First-principles data

monoclinic HfO2(-111) after fluorination to a coverage of 18.3 F/nm², one impact of a neutral 25 eV Ar atom, incident along the normal, aimed at a point 0.1 Å from the highest Hf atom, on a line that passes 0.54 Å from F 1.8 Å above the top and 0.10 Å from Hf at the top, slab at 0 K, at the moment of the greatest force on the projectile
functional: PBEsol on r²SCAN geometries
remark: not checked against measurements; one trajectory, not a mean
potential energy (relative to the slab at rest and the projectile far away): 8.63 eV

bare Pt(111) surface, one impact of a neutral 14.3 eV Xe atom, 45° off-normal incidence, aimed along a line 0.44 Å from one top-layer Pt atom and 1.89 Å from another, substrate temperature 0 K, at the instant of maximum force on the projectile
functional: r2SCAN
remark: not checked against measurements; one trajectory, not a mean
potential energy (relative to the slab at rest and the projectile far away): 6.99 eV

bare W(100), one impact of a neutral 25 eV He atom, incident along the normal, on a line that passes 0.19 Å from W 1.5 Å below the top and 0.21 Å from W 4.7 Å below the top, slab at 0 K, at the moment of the greatest force on the projectile
functional: RPBE on r²SCAN geometries
remark: not checked against measurements; one trajectory, not a mean
potential energy (relative to the slab at rest and the projectile far away): 23.84 eV

Si(100)-(2×1):Cl with one Cl per dimer Si atom, one impact of a neutral 35 eV Ar atom, incident along the normal, on a line that passes 1.91 Å from Si 1.2 Å below the top and 0.14 Å from Si 2.5 Å below the top, slab at 0 K, at the moment of the greatest force on the projectile
functional: r²SCAN+rVV10 on r²SCAN geometries
remark: not checked against measurements; one trajectory, not a mean
potential energy (relative to the slab at rest and the projectile far away): 17.99 eV